First-principles data

formula	space group	case	functional	longest distance from Se to its first shell of neighbours [Å]	strain normal to the (001) plane [%]
Ta₃VSe₁₀	Cm	+2% biaxial strain in the (001) plane	DFT-PBEsol	2.597	-2.011